Calculations on the silylation channel of the gas-phase ScCl3 + Si2H6 reaction leading to Sc(SiH3)Cl2 + SiH3Cl with ωB97X-D3(BJ) yield a bond length r(Sc–Cl) (reactant 1, reacting bond) of 2.27 Å, a first-reactant Mayer bond order for the Sc–Cl bond that undergoes reaction of 1.09, a Hirshfeld partial charge on the Sc atom of the first reactant of 0.70 e, a Si–Si distance of the second reactant's reacting bond of 2.33 Å, a Mayer bond index of the reacting Si–Si bond of the second reactant of 0.95 and a Hirshfeld charge q(Si) at the reaction centre of the second reactant of 0.2 e.
With r2SCAN+rVV10, we obtain for Hf0.5Zr0.5O2:Cd (Pca2₁, 6.25% cation-site substitution, 3.12% of O sites vacant for charge balance) (fully relaxed (zero stress), one Hf15Zr15Cd2O62 SQS realization, single ferroelectric domain, Voigt axes 1 ∥ long lattice vector and 3 ∥ P counted from fluorite) (remark: not checked against measurements) a piezo coefficient d33 of -1.7 pm/V, a piezo coefficient d31 of -1.1 pm/V, a piezo coefficient d32 of -3.1 pm/V, a piezo coefficient d15 of -1.2 pm/V, a piezo coefficient d24 of 7.2 pm/V and a d33,f piezo coefficient of a clamped thin film (c-axis direction) of -3.16 pm/V.
Calculations on a single S atom adsorbed on free-standing puckered SnS monolayer with HSE06 (remark: the defect holds the carrier little better than the perfect sheet does; one charge is never the lowest in HSE06 (negative U); such values missed their lab check) yield an E(+/0) - E_VBM of 0.11 eV, an E_CBM - E(+/0) of 2.12 eV and an ε(+1/0) − E_vac of -5.10 eV.
Calculations on an ordered monolayer of the carboxylic acid C13H10O2 (R-COOH → RCOO* + H*, R = biphenyl-4-yl, H* on a surface anion) on bare α-Al2O3(0001) (3.41 molecules per nm², 2 per cell) with r2SCAN+rVV10 on rev-vdW-DF2 geometries (remark: this kind of calculation missed its lab check; such changes were mostly too negative) yield a ΔΦ (vacuum level shift, no band bending) of -1.31 eV.
Calculations on an In atom (neighbours O at 2.11, 2.11, 2.19, 2.21, 2.23 and 2.59 Å; nearest metal Zn at 2.94 Å; 4.19 Å from the defect) at an O vacancy (charge +1; the missing O was bonded to 2 In and 1 Ga; nearest metals In at 1.7 Å, In at 2.1 Å, Ga at 2.1 Å, Ga at 3.2 Å and Zn at 3.4 Å) in amorphous In-Ga-Zn oxide (In:Ga:Zn = 2:1:2) with HSE06 on r2SCAN geometries (remark: a learned potential made the glass; it may ionize in a larger cell; this form is never the stable one in HSE06) yield a s-projected atomic spin population (PAW sphere) of 0.001 electrons, a p-electron spin moment of the atom within its PAW sphere of 0.000 electrons and a d-orbital spin population in the atom's PAW sphere of 0.000 electrons.
With r2SCAN with spin–orbit coupling, we obtain for AlB2-type YB2 (r2SCAN-relaxed structure) a mean Fermi velocity vF of 6.76 ×10⁵ m/s.
With HSE06, we obtain for hafnium incorporated on the gallium sublattice in GaAs (spin-polarized, total moment 0 μB at charge state +1 and 1 μB at charge state 0) a mass-weighted atomic displacement between the relaxed +1 and 0 charge states of 1.26 amu^½ Å and a maximum atomic displacement between charge states +1 and 0 of 0.03 Å.
Calculations on the reaction SiH2(g) + H* → SiH3* (insertion in a surface bond) at a surface Ga atom on H-covered GaN(0001) (H on three top atoms in four, 1.05 nm² cell) with r2SCAN+rVV10 (remark: a structure isn't fully relaxed) yield a zero-point vibrational energy (ZPVE) correction to the TS energy, relative to the separated reactants of 0.10 eV, a ΔE_ZPE of adsorption, prior to reaction of 0.11 eV and a ΔE_ZPE of the product state, referenced to the separated reactants of 0.16 eV.
With r2SCAN+rVV10, we obtain for Hf0.5Zr0.5O2:Ga (Pca2₁, 18.8% cation-site substitution, 4.69% of O sites vacant for charge balance) (fully relaxed (zero stress), one Hf13Zr13Ga6O61 SQS realization, single ferroelectric domain, Voigt axes 1 ∥ long lattice vector and 3 ∥ P counted from fluorite) (remark: not checked against measurements) a piezo coefficient d33 of -3.9 pm/V, a piezo coefficient d31 of -1.0 pm/V, a piezo coefficient d32 of -1.5 pm/V, a piezo coefficient d15 of -0.2 pm/V, a piezo coefficient d24 of 6.9 pm/V and a d33,f piezo coefficient of a clamped thin film (c-axis direction) of -4.68 pm/V.
Calculations on the reaction NH3* + O* → NH2* + OH* on Mo(110) precovered with 8.0 O per nm² (1.12 nm² cell) with optB88-vdW//rev-vdW-DF2 (remark: not checked against measurements) yield a reaction energy relative to isolated adsorbed species, without coadsorbate interactions of 0.34 eV.
Calculations on the etch step SF6(g) → F (on 3 Mo) + SF5 (near the surface, with no covalent bond to it), where the SF5 is held as an anion (SF6 breaking its S-F bond) on monolayer MoS2, with one top S in 16 missing (simulation cell of 1.40 nm²) with r2SCAN+rVV10 yield a transition-state shift in the cell's outward dipole moment, referenced to the surface before the step of -0.15 e Å and a change in outward dipole moment per cell from the initial surface to the adsorbed products of -1.25 e Å.
Calculations on an O vacancy near the interface of GeO2 on Ge(001) (3.5 Å into the amorphous GeO2 from interface 2, at a site bonded to 2 Ge) with HSE06 (remark: one site in one model; one charge is only metastable; this method missed its lab check) yield an ε(+2/0) − E_VBM, a-GeO2 of 2.58 eV, a trap depth below the conduction band of amorphous GeO2, +2/0 transition of 2.61 eV, a thermodynamic transition level ε(+1/0) relative to the Ge valence band maximum of -0.97 eV, a trap depth below the Ge conduction band, +1/0 transition of 1.63 eV, an ε(+1/0) − E_VBM, a-GeO2 of 2.30 eV and a trap depth below the conduction band of amorphous GeO2, +1/0 transition of 2.88 eV.
Calculations on the saddle point for B migration into the Al/Sc-terminated (111) surface of Al3Sc (1.1 B atoms per nm², between the lowest-energy site up to 2.15 Å below the surface and the lowest-energy site 2.15–4.3 Å below it) with rev-vdW-DF2 yield a perpendicular height of boron measured from the outermost atoms of the clean surface of -2.14 Å, a distance between B and the closest Al atom of 1.98 Å, a distance between B and the closest Sc atom of 2.25 Å and an atoms-in-molecules (AIM) charge of boron of -2.40 e.
With r2SCAN+rVV10//rev-vdW-DF2, we obtain for *CH3C(C)CHC(CH3)CH2O + *O → *CH3C(C)CHC(CH3)CHO + *OH on Ru(10-11) (remark: not checked against measurements) a reaction energy relative to isolated adsorbed species, without coadsorbate interactions of -0.28 eV.
Calculations on the reaction O-[C5H13O2Si]* + Hf(NMe2)4 → O-Hf(NMe2)3* + [C5H13O2Si]NMe2 (Hf(NMe2)4 = tetrakis(dimethylamido)hafnium) at a full inhibitor layer of trimethoxy(propyl)silane (bound by Si(nPr)(OMe)3 + H* → SiC5H13O2* + CH4O; 2.0 per nm²) on amorphous TiO2 with 4.1 OH per nm² (1.46 nm² cell, gas at 10 Pa) with transition-state theory on HSE06-D3(BJ)//r2SCAN+rVV10 (remark: not checked against measurements; from a constrained structure, not a true saddle; one patch of a glass that a learned potential made; with estimated vibrations) yield a log k (base 10, k in s⁻¹) for the surface reaction from the adsorbed state at 250 °C of -0.9.
Calculations on a Ga atom (bonded to 5 O; 2.12 Å from the defect) at an O vacancy (charge +2; the missing O was bonded to 3 Ga; nearest metals Ga at 2.0 Å, Ga at 2.1 Å, Ga at 2.7 Å, Ga at 3.0 Å and Ga at 3.0 Å) in am-Ga2O3 with r2SCAN (remark: such values missed their lab check; a learned potential made the glass) yield a ⁷¹Ga quadrupolar coupling constant C_Q of 26.4 MHz and an asymmetry parameter η of the electric field gradient tensor of 0.29.
With r2SCAN+rVV10, we obtain for the reaction F* + BF2* → BF3 (ligand's removal by a reducing agent's fragment; following BF3 → BF2* + F*; the grafted B is bonded to two W of the surface) on bare W(110) (1.13 nm² cell) a transition-state interatomic distance of the B–F bond made in the reaction of 2.00 Å, a TS bond length of the shorter of the two B–W bonds that are cleaved of 2.34 Å, a TS bond length of the longer of the two B–W bonds that are cleaved of 2.59 Å, a TS bond length r(F–W), shortest of 3 bonds broken in the reaction of 1.98 Å, a length of the longest of 3 scissile F–W bonds in the TS geometry of 3.28 Å and a lower bound on the TS imaginary frequency of 264 cm-1.
With ωB97M-V//ωB97X-D3(BJ), we obtain for gaseous SiHCl3 (name: trichlorosilane (TCS)) a contribution of chlorine 3p atomic orbitals to the molecular orbital that loses an electron on vertical ionization of 100 % and an RMS radius of the vertically ionized orbital of 2.2 Å.
Calculations on copper diffusing interstitially in Ta5N6 in P63/mcm with HSE06 on r2SCAN geometries (remark: not checked against measurements; a hybrid on so coarse a k-mesh is unreliable in a metal) yield a migration energy in the (001) plane of 3.24 eV.
Calculations on the gas-phase dissociative electron attachment e⁻ + SiCl(NH2)2 → SiCl(NH2) + NH2⁻ with r2SCAN-D4//ωB97X-D3(BJ) (remark: not checked against measurements) yield a reaction threshold energy from thermochemistry at 0 K of 2.09 eV.
With r2SCAN+rVV10//rev-vdW-DF2, we obtain for the reaction (CH3)3CNH2* → CH3C(CH3)CH3* + NH2* on Mo/N-terminated β-Mo2N(001) (remark: the same calculation in rev-vdW-DF2 missed its lab check) a barrier height from the adsorbed reactant to the transition state of 1.38 eV and an apparent activation energy relative to the gas-phase reactant of -0.37 eV.
Calculations on an O vacancy with added S near the interface of amorphous SiO2 on amorphous InGaZnO4 (model 2) (5.7 Å into the amorphous SiO2 from interface 1) with r2SCAN (remark: one site in one model; not checked against measurements) yield a passivation reaction energy (negative if exothermic) exchanging atoms with orthorhombic S8 (Fermi level at mid-gap of amorphous InGaZnO4) of -0.78 eV and a passivation reaction energy ΔE (reactant H2S, product H2, negative if exothermic), EF at amorphous InGaZnO4 midgap of -0.49 eV.
Calculations on argon at an interstitial site in bixbyite In2O3 (under the most favourable growth conditions for the dopant, Δμ_Ar = 0 eV relative to the elemental phase) with r2SCAN with HSE06 band edges (remark: a lower state may be missing; not checked against measurements) yield a formation energy in the 0 charge state with the Fermi level at the valence band maximum of 5.16 eV and an energy of defect formation with the Fermi level at the gap centre of 5.16 eV.
With r2SCAN+rVV10, we obtain for one Co atom on free-standing monolayer 1H-WS2 with one S vacancy in the upper face (where it lands from below) (remark: this method missed its lab check) an atom height above the monolayer mid-plane of -2.58 Å.
With rev-vdW-DF2, we obtain for H atom transfer from adsorbed CH2CHCHC to the Si-terminated C54-TiSi2(111) surface, leaving CHCHCHC* (remark: not checked against measurements; the surface itself rearranges) a reaction energy relative to isolated adsorbed species, without coadsorbate interactions of 0.12 eV.
Calculations on SiClN(CH3)2(ads) → N(CH3)2(ads) + SiCl(ads) on CoSi2(111) with Si termination with harmonic transition-state theory on RPBE//rev-vdW-DF2 yield a log10 k_fwd (s⁻¹) at 200 °C of 9.7, a log10 k_fwd (s⁻¹) at 300 °C of 10.3, a log10 k_fwd (s⁻¹) at 400 °C of 10.7 and a log10 of the site-normalized backward rate constant in s⁻¹ at unit coverages, 300 °C of 10.0.
Calculations on gallium incorporated on the phosphorus sublattice in InP (overall spin moment 0 μB when the defect charge is +4, 1 μB when it is +3, metastable arrangement when it is +3) with r2SCAN (remark: it has rearranged away from the named sites; one charge is never the lowest (negative U); such barriers missed their lab check, and real ones can be far lower) yield a classical activation energy for hole capture at charge +3, from the CC diagram of 0.04 eV and a Marcus activation energy for hole capture by the defect in charge state +3 of 0.04 eV.
Calculations on the reaction CH2* → CH* + H* on Ir(111) with harmonic transition-state theory on r2SCAN+rVV10//rev-vdW-DF2 (remark: the same calculation in rev-vdW-DF2 missed its lab check on barriers; the saddle is mainly another motion than the bond's breaking) yield a log10 k_fwd (s⁻¹) at 200 °C of 12.4, a log10 k_fwd (s⁻¹) at 300 °C of 12.4, a log10 k_fwd (s⁻¹) at 400 °C of 12.5 and a log10 of the site-normalized backward rate constant in s⁻¹ at unit coverages, 300 °C of 4.3.
Calculations on the gas-phase protolysis Pt(CH3)2(cod) + CH3OH → Pt(CH3O)(CH3)(cod) + CH4 (cod: 1,5-cyclooctadiene) with transition-state theory with Eckart tunneling on PBE0-D3(BJ)//ωB97X-D3(BJ) (remark: the same calculation in ωB97M-V missed its lab check on rates) yield a common logarithm of the high-pressure limiting rate coefficient in cm³ molecule⁻¹ s⁻¹ at 100 °C of -31.2, a common logarithm of the high-pressure limiting rate coefficient in cm³ molecule⁻¹ s⁻¹ at 200 °C of -27.9, a common logarithm of the high-pressure limiting rate coefficient in cm³ molecule⁻¹ s⁻¹ at 300 °C of -25.7 and a common logarithm of the high-pressure limiting rate coefficient in cm³ molecule⁻¹ s⁻¹ at 400 °C of -24.1.
With LDA, we obtain for La/Al co-doped CaTiO3 perovskite (6 La replacing Ca and 6 Al replacing Ti per 8 f.u.) (one quasi-random cell, stress-free, space group Amm2, pseudocubic axes a ≤ b ≤ c, single domain at 0 K and fixed strain) (remark: the same calculation in r2SCAN+rVV10 missed its lab check; r2SCAN+rVV10 overestimates undoped CaTiO3's permittivity) a lowest principal static dielectric constant of 24.4, a principal static dielectric constant ε2 (ε1 ≤ ε2 ≤ ε3) of 35.9 and a largest eigenvalue of the static dielectric tensor of 37.1.
Calculations on the etch step (*Si)SiBr3 + Br(g) → *Si• + SiBr4(g) (Br• breaking the last Si-Si back bond) on Si(111) capped by a monolayer of H, one on each topmost Si (surface area of 1.15 nm² per cell) with rev-vdW-DF2//r2SCAN+rVV10 (remark: r2SCAN+rVV10 missed its lab check on barriers; a barrierless path may exist; its electronic state is in doubt; semilocal DFT tends to lower or remove radicals' barriers) yield an activation energy from the adsorbed state of 0.28 eV, a barrier for the reverse step, starting from the adsorbed products of 1.09 eV and an effective activation energy Ea,eff (largest uphill climb from any state to a later one, desorption included) of 0.39 eV.
Calculations on a C atom (bonded to 3 H and C; one of 6 alike) of intact adsorbed La(iPrCp)3 on (101) face of alpha-cristobalite SiO2 carrying 4.9 hydroxyls per square nanometre as single silanols (surface coverage 0.61 nm⁻²) with PBEsol ΔSCF on r2SCAN+rVV10 geometries (remark: its lab check passed, but had no case like this) yield a C 1s binding energy (referenced to the vacuum level of the adsorbate-free surface, calibrated to one measured line) of 289.75 eV.